Calculated properties

formula & space group & theory & magnetic moment per atom [Bohr magnetons per atom] \\
\hline
Ba4HgAl6O14 & I-42m & r²SCAN & 0.00 \\
Ba3Al2Ge4 & No. 157 & r²SCAN & 0.00 \\
Ca3Ag4I10 & P-1 & r²SCAN & 0.00 \\
ZnPt4S5 & No. 119 & r²SCAN & 0.00 \\